Computed values

When Rh6B2Sn3Bi2 (space group No. 189) is calculated with BEEF-vdW, the D(E) averaged from about 0.4 eV below to about 0.4 eV above EF is 0.440 states/eV per atom.
We ran GGA-PBEsol on NiCdF6 (space group No. 148) (remark: doubtful: two programs disagree under PBEsol) and found that its optical transition energy (median) is 3.483 eV.